DFT results

compound	symmetry	case	theory	remark	result	experimental value
orthorhombic WAsO4	Amm2, #38	-	r²SCAN	doubtful: two programs disagree under PBEsol	avg. NN distance rNN 1.809 Å; a 6.497 Å	-
trigonal InAl2N3 (indium aluminum nitride)	P3m1, #156	+2% uniaxial strain along [0001]	PBEsol	-	lowest q = 0 optical phonon frequency ν_opt (minus sign if imaginary) 106.7 1/cm; mean phonon thermal conductivity κph at a temperature of 300 K 74.03 W/mK; phonon thermal conductivity κph in the plane normal to c at 300 K 91.62 W/mK; κL along the c axis at 300 K 38.84 W/mK; orientation-averaged phonon thermal conductivity at 300 K for isotopically pure material 74.44 W/mK	-
Cr3N2	R-3m	on the lattice of Mo3N2	r²SCAN	without LO-TO splitting	maximum zone-center phonon frequency (no LO-TO splitting) 470 1/cm	-
tetragonal IrRhCu2 intermetallic	P4mm, #99	-	PBEsol	without LO-TO splitting	maximum zone-center phonon frequency (no LO-TO splitting) 256 1/cm	-
rhombohedral GaBP2	R3m, #160	-	r²SCAN+D3(BJ)	-	effective mass of electrons 0.31 m_0	-
orthorhombic Ta2O5 (tantalum oxide)	Cmmm, #65	started as P2/m	PBEsol	-	calculated band-gap energy 2.16 eV	Ta2O5 (phase not stated): band gap = 3.9 eV
TaPd2	Immm	-0.75% biaxial strain in the (100) plane	r²SCAN+rVV10	-	DOS within ~0.2 eV of EF 0.546 states/eV per atom; mean Fermi velocity ⟨vF⟩ 5.359 10⁵ m/s; energy relative to the unstrained structure 1.929 meV atom⁻¹; avg. in-plane stress (+ = tension) -2.420 GPa	-
Hf2NbGa	P4/mmm	-	r²SCAN	doubtful	intraband plasma energy for polarisation parallel to the c axis 3.254 eV; product of resistivity and electron mean free path along the c direction 18.44 10⁻¹⁶ Ω m²	-
rhombohedral In5AlSb6 (indium aluminum antimonide)	R3, #146	-	LDA	-	calculated band-gap energy 0.00 eV	-
monoclinic Au2Ge2BiSb	Pm, #6	+1% uniaxial strain along [001], other dimensions held	PBEsol	-	lowest q = 0 optical phonon frequency ν_opt (minus sign if imaginary) 37.93 1/cm	-
Nb2W2CN3	P3m1	-	HSE06	-	DOS within ~0.2 eV of EF 0.225 states/eV per atom	-
monoclinic Be2ZnCdSe4 (beryllium zinc cadmium selenide)	Pm, #6	-	PBEsol	-	mean atomic volume 20.6 A^3/atom	-